Calculated properties

Compound	Space group	System	Functional	Result
Zn$_{3}$MgSTe$_{3}$	R3m	lattice fixed to that of CdZn$_{3}$STe$_{3}$	TPSSh	theoretical lowest direct band-gap energy E$_{dir}$ 1.905 eV
ZnNiPtHf	F$\bar{4}$3m	(111) in-plane biaxial strain of +2%, no out-of-plane cell relaxation	MS-B86bl	DOS near E$_{F}$ (about ±0.2 eV) 0.562 states/eV per atom; avg. Fermi velocity v$_{F}$ 5.213 10⁵ m/s; strain energy E$_{s}$ 12.78 meV/atom; average in-plane normal stress (+ tensile, − compressive) 6.909 GPa